DFT results

formula  space group  case  functional  remark  result
B8N3P4As  Pmm2  Zn substituting for B (site 1 of 6), 12.5% Zn  hybrid DFT (HSE06)  -  calculated energy separation between the highest filled and lowest empty states 0.000 eV
Ga2AlNP2  Cm  neutral Al-on-P antisite (site 2 of 4), 36-atom cell  hybrid DFT (HSE06)  -  calculated energy separation between the highest filled and lowest empty states 0.000 eV
hexagonal Mo<sub>3</sub>RbS<sub>3</sub>  P6<sub>3</sub>/m  Cs<sub>Rb</sub> defect, 1 out of 4  hybrid DFT (HSE06)  doubtful: the cell isn't fully relaxed  calculated energy separation between the highest filled and lowest empty states 0.134 eV
ordered Zr<sub>0.5</sub>Ti<sub>0.5</sub>I<sub>2</sub>  -  two-dimensional crystal  HISS  doubtful  calculated energy separation between the highest filled and lowest empty states 0.517 eV
triclinic ordered Ta<sub>0.375</sub>Nb<sub>0.625</sub>P  P1  neutral V<sub>Ta</sub> defect (site 1 of 2), supercell size: 32 atoms  hybrid DFT (HSE06)  -  calculated energy separation between the highest filled and lowest empty states 0.000 eV
rhombohedral Al<sub>2</sub>NP  R3m  neutral V<sub>Al</sub> defect (4-fold site), supercell size: 52 atoms  r2SCAN+D3(BJ)  -  calculated energy separation between the highest filled and lowest empty states 0.000 eV
BiSrSe<sub>2</sub>F  -  Si<sub>Bi</sub> defect in a sheet, 1 out of 4  HISS  -  calculated energy separation between the highest filled and lowest empty states 0.000 eV
orthorhombic ZrSi<sub>2</sub>C<sub>3</sub>  Pmm2  neutral H<sub>i</sub> defect, supercell size: 24 atoms  r2SCAN+rVV10+SOC  -  calculated energy separation between the highest filled and lowest empty states 0.000 eV
α-cristobalite GeO<sub>2</sub>  P4<sub>1</sub>2<sub>1</sub>2  Br<sub>O</sub> defect, 1 out of 16  DD-r2SCANH  -  calculated energy separation between the highest filled and lowest empty states 3.606 eV; total spin moment per cell 1 μ_B; largest local magnetic moment (spin contribution) 0.173 μ_B
spinel GeCu<sub>2</sub>O<sub>4</sub>  -  Nb<sub>Cu</sub> defect, 1 out of 8  r2SCAN0  -  calculated energy separation between the highest filled and lowest empty states 2.162 eV; total spin moment per cell 0.000 μ_B; largest local magnetic moment (spin contribution) 0.818 μ_B
triclinic SnIn<sub>7</sub>As<sub>5</sub>Sb  P1  near pair  DFT (r2SCAN)  -  calculated energy separation between the highest filled and lowest empty states 0.000 eV
SnSSe  P63mc  In substituting for Sn, 1 in 8  HSE06+D3(BJ)  -  calculated energy separation between the highest filled and lowest empty states 0.000 eV
triclinic Al<sub>2</sub>Ga<sub>6</sub>N<sub>3</sub>As<sub>5</sub>  P1  O<sub>N</sub> defect (site 2 of 3), 1 out of 6  DFT (PBEsol)  -  calculated energy separation between the highest filled and lowest empty states 0.000 eV
rhombohedral GaRuF<sub>6</sub>  R-3  -  HLE16  -  calculated energy separation between the highest filled and lowest empty states 0.674 eV
Cd2Hg3STe4  Cm  neutral Hg vacancy (site 3 of 3), 30-atom cell  DFT (r2SCAN)  -  calculated energy separation between the highest filled and lowest empty states 0.000 eV; calculated maximum gap around the Fermi energy 0.214 eV
orthorhombic CdCu<sub>2</sub>SiSe<sub>4</sub>  Pmn2<sub>1</sub>  Sn<sub>Si</sub> defect, 1 out of 4  DFT (PBEsol)  -  calculated energy separation between the highest filled and lowest empty states 0.173 eV
orthorhombic perovskite TiCaO<sub>3</sub>  -  Ag<sub>Ti</sub> defect, 1 out of 8  hybrid DFT (HSE06)  -  calculated energy separation between the highest filled and lowest empty states 0.000 eV
monoclinic Ga<sub>2</sub>InSb<sub>3</sub>  Cc  -  DFT (PBEsol)  -  calculated energy separation between the highest filled and lowest empty states 0.000 eV
triclinic CaSi<sub>2</sub>O<sub>5</sub>  -  B<sub>Si</sub> defect (site 2 of 5), 1 out of 8  HISS  -  calculated energy separation between the highest filled and lowest empty states 4.192 eV; total spin moment per cell 1 μ_B; largest local magnetic moment (spin contribution) 0.710 μ_B
monoclinic Al<sub>3</sub>GaP<sub>2</sub>Sb<sub>2</sub>  Cm  Sn<sub>Sb</sub> defect (site 2 of 2), 1 out of 12  hybrid DFT (HSE06)  -  calculated energy separation between the highest filled and lowest empty states 0.000 eV
rock-salt PbSe  Fm-3m  Ca substituting for Pb, 1 in 16  DFT (PBEsol)  -  calculated energy separation between the highest filled and lowest empty states 0.191 eV
GaAl3N3P  Cm  -  PBEsol+D3  -  calculated energy separation between the highest filled and lowest empty states 0.138 eV
monoclinic ordered NbAs<sub>0.25</sub>P<sub>0.75</sub>  Pc  -  HSEsol+SOC  doubtful  calculated energy separation between the highest filled and lowest empty states 0.284 eV
monoclinic Sb<sub>6</sub>STe<sub>8</sub>  Cm  -  rVV10  -  calculated energy separation between the highest filled and lowest empty states 0.186 eV
beta-TiBa<sub>2</sub>O<sub>4</sub>  -  Ga<sub>Ti</sub> defect, 1 out of 4  DD-PBE0  -  calculated energy separation between the highest filled and lowest empty states 3.271 eV; total spin moment per cell 1 μ_B; largest local magnetic moment (spin contribution) 0.736 μ_B
cubic NbAlO<sub>4</sub>  F-43m  P<sub>O</sub> defect, 1 out of 16  hybrid DFT (HSE06)  -  calculated energy separation between the highest filled and lowest empty states 2.335 eV; total spin moment per cell 1 μ_B
monoclinic YBa<sub>2</sub>B<sub>2</sub>O<sub>6</sub>Cl  P2<sub>1</sub>/m  neutral V<sub>O</sub> defect (site 3 of 4), supercell size: 48 atoms  hybrid DFT (HSE06)  -  calculated energy separation between the highest filled and lowest empty states 3.044 eV
cubic Th<sub>3</sub>As<sub>4</sub>  I-43d  -  DFT (PBEsol)  -  calculated energy separation between the highest filled and lowest empty states 0.153 eV
orthorhombic AlIn<sub>6</sub>PAs<sub>6</sub>  Imm2  -  DFT (PBEsol)  -  calculated energy separation between the highest filled and lowest empty states 0.000 eV
β-B<sub>2</sub>O<sub>3</sub>  -  P<sub>O</sub> defect (3-fold site), 1 out of 18  DD-r2SCANH  -  calculated energy separation between the highest filled and lowest empty states 4.971 eV; total spin moment per cell 1 μ_B; largest local magnetic moment (spin contribution) 0.329 μ_B
monoclinic Cu<sub>2</sub>K<sub>3</sub>RbAs<sub>2</sub>  Pm  neutral V<sub>As</sub> defect (8-fold site), supercell size: 32 atoms  RS-DDH  doubtful  calculated energy separation between the highest filled and lowest empty states 0.920 eV
triclinic AlIn<sub>6</sub>P<sub>5</sub>Sb<sub>2</sub>  P1  neutral V<sub>In</sub> defect (site 1 of 6), supercell size: 28 atoms  hybrid DFT (HSE06)  -  calculated energy separation between the highest filled and lowest empty states 0.000 eV